When interstitial H in amorphous In-Ga-O with an In/Ga atomic ratio of 1/1 (simulation cell of 180 atoms, sample ID 1) is calculated with HISS + transition-state theory with r²SCAN prefactors (remark: a learned potential made the glass; the activation energy is too high, to judge by measurements), the log10 of the diffusivity's Arrhenius prefactor in cm²/s (charge +1, 100 to 400 °C) is 0.2.
We ran HSE06 (relaxed in HSE06) + transition-state theory with r²SCAN prefactors on H_i defect in amorphous In-Ga-Zn oxide, cation ratio In:Ga:Zn = 3:1:2 (simulation cell of 168 atoms, sample ID 5) (remark: a learned potential made the glass; the activation energy is too high, to judge by measurements) and found that its log10 of the diffusivity's Arrhenius prefactor in cm²/s (charge +1, 100 to 400 °C) is -1.5.
We ran r²SCAN + transition-state theory on interstitial H in amorphous In-Ga oxide (In:Ga = 2:1) (180-atom sample no. 4) (remark: a learned potential made the glass; the activation energy is too high, to judge by measurements) and found that its log10 of the diffusivity's Arrhenius prefactor in cm²/s (charge +1, 100 to 400 °C) is -2.4.
We ran HSE06 (relaxed in HSE06) + transition-state theory with r²SCAN prefactors on interstitial H in amorphous In-Ga-O with an In/Ga atomic ratio of 1/5 (simulation cell of 180 atoms, sample ID 1) (remark: a learned potential made the glass; the activation energy is too high, to judge by measurements) and found that its log10 of the diffusivity's Arrhenius prefactor in cm²/s (charge +1, 100 to 400 °C) is -1.5.
We ran HSE06 (relaxed in HSE06) + transition-state theory with r²SCAN prefactors on H_i defect in amorphous In-Ga-Zn oxide, cation ratio In:Ga:Zn = 3:1:1 (simulation cell of 168 atoms, sample ID 6) (remark: a learned potential made the glass; the activation energy is too high, to judge by measurements) and found that its log10 of the diffusivity's Arrhenius prefactor in cm²/s (charge +1, 100 to 400 °C) is -2.1.